At the r2SCAN+rVV10 level, Rb2SrZn2S4 (space group C2/m) shows a NN Zn–S separation of 2.27 angstrom, a NN Sr–S separation of 2.91 angstrom and a NN Rb–S separation of 3.35 angstrom.

At the r2SCAN+U level, SnVO4 (space group I41md) shows a normalized volume derivative of the magnetic moment, (V/M)(dM/dV) of 0.69 and a B of 223 GPa.

At the r2SCAN+rVV10 level, NaInSnSe4 (space group I-4) shows an energy separation ΔE to the next valence band of 0.18 eV.

According to r²SCAN, Y2Rh4Zn2B (space group I4/mmm) has a reflectance dip wavelength of 550 nm and a reflectance at the dip of 50 %.